Simulation summary

r2SCAN run on cobalt disilicide (CoSi2) [#225], fluorite-type structure, under a constant hydrostatic pressure of 8 GPa, in shear on (001) along [110], other stresses relaxed, stress and strain counted from the hydrostatic state (remark: past the first instability in r2SCAN) finished: separation of the neighboring silicon atoms pulled apart most when sheared to 28% strain = 2.976 angstrom, separation of the neighboring silicon atoms pulled apart most when sheared to 31.5% strain = 2.999 angstrom, separation of the neighboring silicon atoms pulled apart most when sheared to 35% strain = 3.018 angstrom, separation of the neighboring silicon atoms pulled apart most when sheared to 38.5% strain = 3.041 angstrom, separation of the neighboring silicon atoms pulled apart most when sheared to 42% strain = 3.070 angstrom
HSE06 ΔSCF on r²SCAN geometries run on a-InGaZnO (In:Ga:Zn = 2:1:3), Zn atom (neighbours O at 1.89, 1.90, 1.98 and 2.16 Å; nearest metal Zn at 3.00 Å), defect-free, melt-quenched sample 1 (remark: not checked against measurements; a learned potential made the glass) finished: Zn 2p core-level shift (CLS) from the mean Zn binding energy in the pristine film = -0.05 eV
r²SCAN+rVV10 run on atomic F adsorbed on fluorinated α-Al2O3(1-102), with 8.2 terminal F and 8.2 bridging F per nm², 0.82 adsorbates per nm² (remark: the gap nearly closes, so it's sensitive to the cell and method; the clean slab may have lower forms; the surface is metastable, as it has a lower form; a bond of the surface opens) finished: surface distortion energy = 2.63 eV, interaction energy of adsorbate and substrate frozen in their adsorbed geometries = -5.02 eV, nonlocal dispersion component of E_ads = -0.01 eV, adsorption ΔZPE = 0.06 eV, maximum adsorbate vibrational wavenumber (harmonic approximation) = 881 cm^-1
DD-PBE0 on HSE06 geometries run on 4H-silicon carbide, (B(Si) + V(C)) complex, 4H polytype, charge 0, spin 1/2, on the hexagonal site of C and the quasi-cubic site of Si, about Cs symmetry, nucleus: C with 4 Si at 1.87 to 1.88 Å, 1.88 Å from the atom with the most spin finished: isotropic ¹³C hyperfine coupling constant = 12.7 MHz, ¹³C anisotropic hyperfine parameter b (A∥ = a + 2b) = 3.57 MHz, integrated spin magnetization in the atom's Voronoi volume = 0.038 electrons
RPBE//r²SCAN+rVV10 run on otherwise H-covered Si(001)-2×1, reaction Si4H10(g) → Si2H5* + Si2H5* (dissociative adsorption) at the two atoms of one dimer (bare Si and bare Si), 2.36 nm² cell (remark: r2SCAN+rVV10 missed its lab check on barriers; a lower path may exist) finished: transition-state energy relative to the adsorbed state = 0.61 eV, ΔETS with reactants at infinite separation as reference = 0.95 eV, activation energy of the reverse reaction = 2.52 eV, max(Ej − Ei) over all states i and later states j of the reaction path = 0.95 eV
r²SCAN on r²SCAN+rVV10 geometries run on hydroxylated monoclinic ZrO2(-111) surface (4.5 bridging OH/nm²), N atom (in C11H24HfN3; bonded to 2 C and Hf; N-C 1.43 to 1.44 Å, N-Hf 2.10 Å) of reacted HfCp(NMe2)3 (turned into C11H24HfN3 (with H from the slab, on O)), adsorbate coverage of 0.75 per nm² (remark: other products may be lower) finished: Bader effective charge of nitrogen in the ground state = -1.28 e, Bader atomic charge q(N) in the core-hole final state, hole charge counted = -1.20 e, increase in the adsorbate's Bader electron population with the core hole (an overestimate of the charge transfer) = 0.11
r2SCAN run on amorphous In-Ga-Zn oxide (In:Ga:Zn = 3:1:2), In atom (neighbours O at 2.05, 2.11, 2.18 and 2.28 Å; nearest metal Zn at 2.91 Å; 2.23 Å from the defect) at an O vacancy (charge +1; the missing O was bonded to 2 In and 1 Ga; nearest metals Ga at 1.7 Å, In at 2.2 Å, In at 2.4 Å, Ga at 3.2 Å and Zn at 3.4 Å) (remark: a learned potential made the glass; it may ionize in a larger cell; this form is never the stable one in HSE06) finished: integrated s spin density within the atom's PAW sphere = 0.028 electrons, p contribution to the atom's net spin in its projector augmented-wave (PAW) sphere = 0.035 electrons, d-orbital spin population in the atom's PAW sphere = 0.019 electrons
r²SCAN+rVV10 run on perovskite SrZrO3 with 2 Sr replaced by Ba in a supercell of 8 formula units, single SQS, zero stress, space group P21/m, pseudocubic axes a ≤ b ≤ c (remark: not checked against measurements) finished: a-axis lattice constant = 4.118 angstrom, cell parameter along the b axis = 4.122 angstrom, c-axis lattice constant = 4.137 angstrom, V per formula unit = 70.22 Å3, average bond angle at the anions bridging octahedra = 159.3 degrees, largest cell-angle deviation Δθ_max from 90° = 0.1 degrees
r2SCAN run on amorphous InGaZnO4 (a-InGaZnO4), In atom (bonded to 5 O; 3.90 Å from the defect) at an O vacancy (charge +2; the missing O was bonded to 1 In, 1 Ga and 2 Zn; nearest metals Zn at 2.2 Å, Zn at 2.4 Å, In at 2.4 Å, Ga at 3.0 Å and In at 3.6 Å) (remark: such values missed their lab check, which had only other elements; a learned potential made the glass; includes a lasting rearrangement of the glass) finished: C_Q(¹¹⁵In) = -156 MHz, electric-field-gradient (EFG) asymmetry η = 0.38
PBEsol + Boltzmann transport run on C49 TiSi2(001) with a flat, clean surface, single primitive cell in the surface plane, no lateral supercell (remark: the same calculation in r2SCAN missed its lab check on pure metals) finished: drift-momentum loss fraction 1 − p on electron scattering (specular = 0) = 0.221, resistivity size-effect coefficient per surface, Δρ × t, thick-film limit, average over current directions = 13.40 μΩ cm nm, (ρ − ρ_bulk)·d per surface of a thick film, current parallel to [100] = 15.09 μΩ cm nm, (ρ − ρ_bulk)·d per surface of a thick film, current parallel to [010] = 11.70 μΩ cm nm, drift-momentum loss fraction 1 − p on electron scattering, as calculated before relaxation (specular = 0) = 0.205, surface-scattering contribution to the resistivity–thickness product per surface, thick-film limit, for fully diffuse scattering (p = 0) = 60.71 μΩ cm nm
harmonic transition-state theory on optB88-vdW//rev-vdW-DF2 run on the reaction CH2CO* → CH2* + CO* on Ir(211) (remark: the same calculation in rev-vdW-DF2 missed its lab check on barriers; the saddle is mainly another motion than the bond's breaking) finished: log10 of the forward rate coefficient in s⁻¹ at 200 °C = 12.1, log10 of the forward rate coefficient in s⁻¹ at 300 °C = 12.2, log10 of the forward rate coefficient in s⁻¹ at 400 °C = 12.2, common logarithm of the rate constant of the back reaction in s⁻¹ per site, at 300 °C and unit coverages = 0.3, log10 of the reaction probability per gas-surface collision at 300 °C = 0.0
r²SCAN+rVV10//rev-vdW-DF2 run on the reaction Rh(Me-amd)(CO)2(g) → Rh(s) + 11/4 C(s) + CO2(g) + N2(g) + 9/4 CH4(g), Me-amd: N,N'-dimethylacetamidinate (remark: this method missed its lab check, putting depositions too far uphill) finished: reaction energy without zero-point or thermal corrections = -2.88 eV, free energy change of the reaction at 200 °C, 1 bar of each gas = -4.83 eV, free energy change of the reaction at 300 °C, 1 bar of each gas = -5.19 eV, free energy change of the reaction at 400 °C, 1 bar of each gas = -5.55 eV
r²SCAN-D4//ωB97X-D3(BJ) run on gas-phase dissociation (CH2SiCl2)2 → C2H4Cl3Si2 (SMILES Cl[Si]1C[Si](Cl)(Cl)C1) + Cl, parent molecule: 1,1,3,3-tetrachloro-1,3-disilacyclobutane (remark: not checked against measurements) finished: ΔE_diss(0 K) = 4.63 eV
CCSD(T)//ωB97X-D3(BJ) run on electron-impact fragmentation of Y(OH)3 gas into the positive ion Y(OH)2⁺ and the negative ion OH⁻ (remark: not checked against measurements) finished: 0 K thermochemical limit for the reaction = 9.27 eV
r2SCAN run on a-InGaZnO (In:Ga:Zn = 4:1:1), In atom (neighbours O at 2.03, 2.06, 2.06 and 2.11 Å; nearest metal Zn at 3.15 Å; 2.37 Å from the defect) at an O vacancy (charge +2; the missing O was bonded to 3 In and 1 Ga; nearest metals In at 2.2 Å, In at 2.4 Å, Ga at 2.6 Å, In at 2.8 Å and In at 3.8 Å) (remark: not checked against measurements; a learned potential made the glass; without the cell's charged background, about 0.2 eV higher per unit of positive charge; with the core hole its sign may differ) finished: In 1s BE shift (initial state only) vs. mean In BE of the defect-free film = 0.90 eV, initial-state chemical shift of the In 1s XPS binding energy from the same atom's defect-free value = 0.64 eV
PBEsol run on NiSi2, A step (close-packed, with a square microfacet) on the (111) surface, fluorite structure, unreconstructed, terrace ending in a whole Si-Ni-Si layer, one layer high, from the vicinal (112) surface with terraces 8.8 Å wide, third lowest-energy edge termination in PBEsol at midway chemical potentials, whose least coordinated atom is Ni with 4 neighbours, with 1 fewer Si atom per period than the crystal and its terraces would have, mean over the Si atoms with 6 neighbours within 2.80 Å finished: displacement Δz from the ideal bulk site along the outward normal of the vicinal surface = -0.10 angstrom, mean bond-length relaxation (d − d_bulk)/d_bulk = -1.9 %